Calculated properties

* Sc₂Ti₄Ge₃C₃ [C2/c, monoclinic]: r²SCAN mean Bader charge (Sc) 1.62 e, mean Bader charge (Ti) 1.56 e, mean Bader charge (Ge) -1.08 e, mean Bader charge (C) -2.07 e
* Al2TeO6 [Pnnm]: r²SCAN mean Bader charge (Al) 2.60 e, mean Bader charge (Te) 3.47 e, mean Bader charge (O) -1.44 e